First-principles data

wurtzite GaN (space group P63mc), B on Ga's site next to In on Ga's site, charge +1, spin 1/2, about C1 symmetry, nucleus: Ga with 4 N at 1.93 to 1.95 Å, 1.93 Å from the atom with the most spin, the lower in isotropic coupling's size of 2 such
functional: DD-PBE0 on HSE06 geometries
remark: the isotropic part lacks core polarization
⁶⁹Ga isotropic hyperfine coupling: -94.6 MHz
axial hyperfine coupling constant b of ⁶⁹Ga (with A∥ = a + 2b): -0.83 MHz